Calculated properties

* Li2ZnSiO4 (Pmn21): r2SCAN+U maximum electromechanical coupling coefficient k_t² 6.1 %, maximum longitudinal piezoelectric strain coefficient 6.6 pC/N, largest e$_{33}$ over all crystal orientations 0.84 C m⁻², highest e$_{31}$,f of a substrate-clamped film 0.75 C m⁻², maximum longitudinal piezoelectric voltage coefficient 96.6 mV m/N, maximum energy harvesting figure of merit e$_{31}$,f²/ε 8.8 GPa